With HSE06-D3(BJ)//r2SCAN+rVV10, we obtain for the etch step (*Si)(*SiH)SiF2 + HF(g) + H2O(g) → (*Si)SiF3 + *SiH2 + H2O(g) (HF breaking the Si-Si chain bond, with H2O as the proton's relay; once the site has reacted with 1 HF) on (110) surface of silicon with every outermost atom terminated by a single hydrogen atom (1.25 nm² cell) (remark: its k-points omit Γ, so the gap may be too wide) an E_LUMO of the reacted slab (E_vac = 0, any gas product removed) of -3.46 eV.
Calculations on the etch step (*O)3SiH + HF(g) + H2O(g) → (*O)3SiF + H2(g) + H2O(g) (HF replacing H, with H2O as the proton's relay) on α-cristobalite SiO2(101) with 4.9 single silanols per nm² (1.63 nm² cell) with HSE06-D3(BJ)//r2SCAN+rVV10 yield an E_LUMO of the reacted slab (E_vac = 0, any gas product removed) of -1.40 eV.
With r2SCAN+rVV10, we obtain for the etch step (*Ge)2(*GeCl)GeCl + HF(g) → (*Ge)2(*GeCl)GeF + HCl(g) (HF replacing Cl) on germanium (100) surface in the 2×1 reconstruction with one chlorine atom at each end of every dimer (1.28 nm² cell) (remark: its k-points omit Γ, so the gap may be too wide) an E_LUMO of the reacted slab (E_vac = 0, any gas product removed) of -5.17 eV.
Calculations on the etch step (*Ge)(*GeH)(*Si)Si(OH) + H2O(g) + H2O(g) → (*GeH)(*Si)Si(OH)2 + *GeH + H2O(g) (H2O breaking the Si-Ge back bond, with a second H2O as the proton's relay) on Si0.5Ge0.5(100) with each Si–Ge dimer capped by OH at Si and H at Ge, alternating sides along the row (at the Si that starts bonded to O at 1.66, Si at 2.36, Ge at 2.39 and Ge at 2.47 Å, whose 2.39 Å bond breaks, 1.22 nm² cell) with HSE06-D3(BJ)//r2SCAN+rVV10 (remark: its k-points omit Γ, so the gap may be too wide; one random arrangement of the alloy) yield an E_LUMO of the reacted slab (E_vac = 0, any gas product removed) of -2.99 eV.